Compound & Space group & Method & Permittivity at 633 nm (ε1) & Permittivity at 633 nm (ε2) \\
\hline
Hf$_2$NaTe$_4$ & No. 10 & r²SCAN+rVV10 & 1.9 & 6.9 \\
Sr$_5$Ge$_2$Si & No. 140 & DFT (r2SCAN) & 15 & 11 \\
Ga$_5$V$_2$ & No. 127 & DFT (r2SCAN) & 4.7 & 29 \\
Mg5AuIn4 & P4/mmm & DFT (r2SCAN) & -29 & 16 \\
Rh7Sn3B2 & Cmmm & DFT (r2SCAN) & -3.1 & 27 \\
Lu3Ru2Pd & P4/mmm & DFT (r2SCAN) & -4.3 & 13 \\
AlCo$_3$Si$_5$ & No. 15 & DFT (r2SCAN) & -3.1 & 6.6 \\
WMnP2 & P63/mmc & DFT (r2SCAN) & 10 & 19 \\
RhYLaGe & No. 38 & DFT (r2SCAN) & 3.6 & 19 \\
Pt$_7$RhLa$_2$Ge & No. 38 & DFT (r2SCAN) & -6.8 & 24 \\
Ga$_3$Sc & No. 194 & DFT (r2SCAN) & 2.5 & 37 \\
Sc2Ir2Zn & Immm & DFT (r2SCAN) & 2.3 & 16 \\
Pd$_6$TiSb & No. 123 & DFT (r2SCAN) & -5.3 & 35 \\
PtTi$_3$N & No. 167 & DFT (r2SCAN) & 3.8 & 18 \\
La2Ir5Ga4 & Fmmm & DFT (r2SCAN) & -0.20 & 13 \\
ScGeSi & Cmcm & DFT (r2SCAN) & -3.4 & 19 \\
Al$_5$Cu$_2$Sr & No. 71 & DFT (r2SCAN) & 8.4 & 32 \\
RuTa$_2$Sc & No. 71 & DFT (r2SCAN) & 10 & 29 \\
V4Mo3Al & P4/mmm & DFT (r2SCAN) & -4.3 & 28 \\
AgNi$_2$Ti$_2$ & No. 127 & DFT (r2SCAN) & 5.9 & 24 \\
Pd$_6$Mg$_2$H & No. 225 & DFT (r2SCAN) & -0.72 & 15 \\
Zn$_6$NiBa$_2$ & No. 164 & DFT (r2SCAN) & -6.8 & 13 \\
GaCuMg & No. 74 & DFT (r2SCAN) & -22 & 25 \\
Nb4C2SbP & P-6m2 & DFT (r2SCAN) & 1.6 & 22 \\